LAK on r2SCAN geometries predicts that an O atom (neighbours Ga at 1.85 Å (which has 4 O), In at 2.12 Å (5 O), In at 2.15 Å (5 O); 3.63 Å from the defect) at an O vacancy holding two H (charge 0; as two H on metals; the missing O was bonded to 3 In and 1 Ga; nearest metals Ga at 1.7 Å, In at 2.1 Å, In at 2.3 Å, In at 2.6 Å and Zn at 3.4 Å) in glassy InGaZnO₄ (remark: such values missed their lab check; a learned potential made the glass) has a ¹⁷O QCC (C_Q) of 3.99 MHz and an asymmetry parameter η of the electric field gradient tensor of 0.46.
PBEsol on HSE06 geometries gives the oxygen-carbon pair (Oᵢ–C_Al) in α-Al₂O₃ (charge 0, spin 1/2, about C1 symmetry, nucleus: O with 1 C at 1.32 Å and 2 Al at 1.93 to 1.98 Å, 3.45 Å from the atom with the most spin) (remark: this charge is never the stable one) an a_iso(¹⁷O) of -6.34 MHz, an axial component of the ¹⁷O hyperfine tensor, (A∥ − A_iso)/2 of -7.73 MHz and a net unpaired spin inside the atomic Voronoi polyhedron of 0.041 electrons.
r2SCAN gives an O atom (bonded to 2 In, 1 Ga and 1 Zn; 3.76 Å from the defect) at interstitial H (charge -1; as a hydroxyl; nearest metals Zn at 2.4 Å, In at 2.7 Å, In at 2.8 Å, Ga at 2.8 Å and Ga at 3.0 Å) in amorphous In-Ga-Zn-O (In:Ga:Zn = 1:3:2) (remark: not checked against measurements; a learned potential made the glass; it may ionize in a larger cell; metals trap two of the electrons, and in HSE06 such forms are almost never as stable as charge +1; without the cell's charged background, about 0.2 eV higher per unit of positive charge; with the core hole its sign may differ) an initial-state chemical shift of the O 1s binding energy from its mean in the defect-free film of -0.18 eV and a defect-induced initial-state shift in the O 1s binding energy of the same atom of -0.40 eV.
scalar-relativistic CCSD(T) gives an isolated pair of neutral Kr and Tc atoms (lowest electronic state found, classical scattering by the repulsive part of the potential, by centre-of-mass energy) (remark: not checked against measurements; less sure, as one determinant describes the pair poorly) a momentum-transfer cross section at 100 eV of 4.80 Å², a momentum-transfer cross section at 300 eV of 3.03 Å², a momentum-transfer cross section at 1000 eV of 1.63 Å² and a momentum-transfer cross section at 3000 eV of 0.850 Å².
r2SCAN+rVV10//rev-vdW-DF2 gives the reaction Al(acac)(CH3)2* → Al(CH3)2* + acac* on Mo(321) (acac: acetylacetonate) (remark: the same calculation in rev-vdW-DF2 missed its lab check; the barrier may be far too high, as the path may not begin at the reactant's lowest pose) a forward activation barrier from the adsorbed reactant of 1.03 eV and an apparent activation energy relative to the gas-phase reactant of -3.09 eV.
r2SCAN-D4//ωB97X-D3(BJ) gives the gas-phase dissociation TiEtCl → TiEt + Cl (remark: not checked against measurements) a bond strength (BDE, 0 K) of 5.06 eV.
RPBE + transition-state theory with a kT/h prefactor predicts that a Si dangling bond (backed by two Ge and one O) near the interface of HfO2/SiO2 on Si0.75Ge0.25(001) strained to Si (0.4 Å into the Si0.75Ge0.25 from interface 4, the lower (001) face of Si0.75Ge0.25 against SiO2, total charge 0, reaction: Si-H + H2O → Si-OH + H2) (remark: one path at one site in one model; not checked against measurements) has a decadic logarithm of the forward rate constant in 1/s, corrected for zero-point energy, at 125 °C of -14.1 and a decadic logarithm of the forward rate constant in 1/s, corrected for zero-point energy, at 400 °C of -2.8.
HSE06 on r2SCAN+rVV10 geometries gives Ba-substituted m-phase ZrO₂ (P21/c) with a Ba cation fraction of 3.12% and a compensating O-vacancy fraction of 1.56% (on a (111) polar-phase template at +2% epitaxial strain, in its own energetically favored orientation, one Zr₃₁BaO₆₃ quasirandom configuration) (remark: not checked against measurements) a HOMO energy relative to the polar Pca2_1 film, anion-aligned of -0.06 eV and a conduction band edge relative to that of the polar Pca21 film, with levels aligned at the anions of -0.03 eV.
r2SCAN+rVV10 predicts that the reaction F* + HfCl4 → Cl* + HfFCl3 on TiN(111), with a full layer of F in the places of the next N (0.93 nm² cell) has a ΔZPE‡ relative to the separated reactants of 0.02 eV.
r2SCAN predicts that a Zn atom (bonded to 4 O; 3.98 Å from the defect) at an O vacancy (charge 0; the missing O was bonded to 2 In and 1 Ga; nearest metals In at 1.7 Å, In at 1.9 Å, Ga at 2.3 Å, In at 3.3 Å and In at 3.7 Å) in amorphous In-Ga-Zn-O (In:Ga:Zn = 3:1:2) (remark: such values missed their lab check; a learned potential made the glass; it may ionize in a larger cell) has an electric quadrupole interaction constant C_Q(⁶⁷Zn) of -22.2 MHz and an asymmetry parameter η of the electric field gradient tensor of 0.72.
r2SCAN ΔSCF on r2SCAN+rVV10 geometries predicts that an O atom (bonded to 2 Si of the surface) of reacted RuO4 (split into O3Ru (on Ni and Si) and O (on Si)) on clean NiSi(010) (Pnma setting, b the shortest axis) (surface concentration Γ = 0.89 nm⁻²) (remark: its lab check passed, but had no case like this; the thin slab distorts; the surface is metastable, as it has a lower form; other products may be lower) has an EB(O 1s) (EF = 0, calibrated to one experimental line) of 530.56 eV.
r2SCAN-D4//ωB97X-D3(BJ) gives the gas-phase dissociative electron attachment e⁻ + SeEt2 → SeEt + C2H5⁻ (remark: not checked against measurements) a thermochemical reaction threshold ΔE(0 K) of 2.82 eV.
r2SCAN+rVV10 predicts that one W atom on free-standing monolayer 1T-PtSe2 with two Se vacancies, one in each face and as close as they can be (where it lands) (remark: this method missed its lab check) has a magnitude of z relative to the sheet midplane of 0.12 Å.
HSE06 on r2SCAN geometries predicts that an O atom (bonded to 3 In; 2.96 Å from the defect) at an O vacancy holding two H (charge 0; as two H on metals; the missing O was bonded to 3 In and 1 Zn; nearest metals In at 2.1 Å, In at 2.1 Å, In at 2.1 Å, In at 3.3 Å and In at 3.8 Å) in amorphous In-Ga-Zn-O (In:Ga:Zn = 4:1:1) (remark: such values missed their lab check; a learned potential made the glass; includes a lasting rearrangement of the glass) has a ¹⁷O QCC (C_Q) of 4.66 MHz.
HSE06 predicts that V_N near the interface of SiO₂ and Si₃N₄, with SiO₂ on top (a-Si₃N₄ side, 1.1 Å from interface 2, site with 3 Si nearest neighbors) (remark: one site in one model; the defect moves or rebonds away from this site; this method missed its lab check) has a U_eff (q = 0) of 0.39 eV.
r2SCAN ΔSCF on r2SCAN+rVV10 geometries predicts that a C atom (in C6H6N; bonded to H and 2 C; one of 4 alike) of the adsorbed product of the step OH* + aniline → NHPh* + H2O on hydroxylated (1̄11) face of monoclinic-phase ZrO₂ bearing 4.5 bridging OH groups per square nanometer (surface concentration Γ = 0.75 nm⁻²) (remark: not checked against measurements; the product may have lower forms) has a core-level C 1s binding-energy shift (relative to C bonded to H and 2 C in gaseous aniline, 1.39 and 1.40 Å from its heavy neighbours) of -1.08 eV, an initial-state part of the C 1s shift (relative to C bonded to H and 2 C in gaseous aniline, 1.39 and 1.40 Å from its heavy neighbours) of 0.23 eV and a final-state (screening) part of the C 1s shift (relative to C bonded to H and 2 C in gaseous aniline, 1.39 and 1.40 Å from its heavy neighbours) of -1.31 eV.